Calculated properties

* tetragonal CaYPd$_5$As$_2$ (P4/mmm): DFT-r2SCAN number of electrons in occupied 4d states per Y atom 1.9, centroid of the occupied Y 4d PDOS (E$_F$ = 0) -3.15 eV, number of electrons in occupied 4d states per Pd atom 9.4, centroid of the occupied Pd 4d PDOS (E$_F$ = 0) -3.20 eV, number of electrons in occupied 4s states per As atom 1.5, centroid of the occupied As 4s PDOS (E$_F$ = 0) -12.45 eV
* monoclinic CuAu$_2$ (C2/m): DFT-r2SCAN number of electrons in occupied 3d states per Cu atom 9.8, centroid of the occupied Cu 3d PDOS (E$_F$ = 0) -2.54 eV, number of electrons in occupied 5d states per Au atom 9.8, centroid of the occupied Au 5d PDOS (E$_F$ = 0) -4.54 eV
* trigonal Nb$_4$In$_2$CN (P-3m1): DFT-r2SCAN number of electrons in occupied 2p states per C atom 3.1, centroid of the occupied C 2p PDOS (E$_F$ = 0) -4.72 eV, number of electrons in occupied 2p states per N atom 3.9, centroid of the occupied N 2p PDOS (E$_F$ = 0) -6.69 eV
* Pd8CuAu3 (P1): DFT-r2SCAN number of electrons in occupied 4d states per Pd atom 9.3, centroid of the occupied Pd 4d PDOS (E$_F$ = 0) -2.27 eV, number of electrons in occupied 3d states per Cu atom 9.8, centroid of the occupied Cu 3d PDOS (E$_F$ = 0) -1.83 eV, number of electrons in occupied 5d states per Au atom 9.7, centroid of the occupied Au 5d PDOS (E$_F$ = 0) -4.05 eV